compound  symmetry  method  result
In3Bi2  C2/c, monoclinic  r2SCAN+rVV10  In 5s electron count per atom (filled states) 1.4; centre of gravity of the occupied In 5s states with respect to the Fermi energy -4.85 eV; In 5p electron count per atom (filled states) 1.7; Bi 6s electron count per atom (filled states) 1.7; centre of gravity of the occupied Bi 6s states with respect to the Fermi energy -10.72 eV; Bi 6p electron count per atom (filled states) 3.2
Mn2Pd4Pt3  C2/m, monoclinic  DFT-r2SCAN  mean atoms-in-molecules (AIM) basin volume for Mn 10.3 Å3; mean atoms-in-molecules (AIM) basin volume for Pd 15.3 Å3; mean atoms-in-molecules (AIM) basin volume for Pt 17.7 Å3
TaV2Al4  I4/mmm, tetragonal  DFT-r2SCAN  optical absorption per unit volume of a small spherical particle in water between 400 and 700 nm 11 μm²/μm³; optical absorption per unit volume of a small spherical particle in water between 700 and 1350 nm 4.0 μm²/μm³
RbAgThSe3  Cmcm, orthorhombic  r2SCAN+rVV10  energy offset between the first and second valence bands 0.08 eV
Sr8P5Br  I-4, tetragonal  r2SCAN+rVV10 shifted to the HSE06 gap  long-wavelength limit of the optical refractive index n∞ 2.63; electronic dielectric constant 6.92; real part of the complex refractive index at 589 nm 3.07; Δn(λ → ∞) 0.042; birefringence at 589 nm 0.112; direct absorption onset at α = 1 μm⁻¹ 2.32 eV
LaMgBi2  P4/nmm, tetragonal  r2SCAN+rVV10  absorptive part ε2 of the interband dielectric function averaged from 800 to 2500 nm 20
Rb2WO2F4  C2/m, monoclinic  DFT-r2SCAN  effective mass of electrons 16.00 m_e
K2Sn(NH2)6  R-3  DFT-r2SCAN  volume 11.0 Å³ per atom
TiW  P2_1/m, monoclinic  DFT-r2SCAN  volume 16.1 Å³ per atom
YNi3AlB  P6/mmm, hexagonal  DFT-r2SCAN  ρλ along the worst axis 12.2 ×10⁻¹⁶ Ω m²
KTlGeO4  P2_1/m, monoclinic  DFT-r2SCAN  mean atoms-in-molecules (AIM) basin volume for K 21.0 Å3; mean atoms-in-molecules (AIM) basin volume for Tl 16.4 Å3; mean atoms-in-molecules (AIM) basin volume for Ge 8.1 Å3; mean atoms-in-molecules (AIM) basin volume for O 16.8 Å3
CaV2O4  R3m, rhombohedral  r2SCAN+U  elastic stiffness constant C11 201 GPa; elastic stiffness constant C12 116 GPa; elastic stiffness constant C13 113 GPa; elastic stiffness constant C33 272 GPa; elastic stiffness constant C44 45.4 GPa; elastic stiffness constant C14 12.2 GPa
CaBe2Ge2-type SrPd2Sb2  -  DFT-r2SCAN  Pd–Sb nearest-neighbor distance 2.65 Å; Sr–Pd nearest-neighbor distance 3.49 Å
Sc5TaIr6  Immm, orthorhombic  DFT-r2SCAN  optical absorption per unit volume of a small spherical particle in water between 400 and 700 nm 16 μm²/μm³; optical absorption per unit volume of a small spherical particle in water between 700 and 1350 nm 4.3 μm²/μm³
Ge3Si13  P1  DFT-r2SCAN  bulk modulus divided by modulus of rigidity 1.38; longitudinal wave speed cL 7.85 km s⁻¹; shear wave velocity 4.76 km s⁻¹; average sound velocity 5.27 km s⁻¹; T_Debye 572 K; κL,min 1.3 W/(m K)
TiTaAuC  R3m, rhombohedral  DFT-r2SCAN  EFG Vzz (Ti) 0.99 ×10²¹ V/m²; asymmetry parameter of the electric field gradient at Ti 0.00; magnitude of the Ti quadrupole coupling constant 5.92 MHz; highest-frequency Ti NQR line 1.27 MHz; EFG Vzz (Ta) 12.5 ×10²¹ V/m²; asymmetry parameter of the electric field gradient at Ta 0.00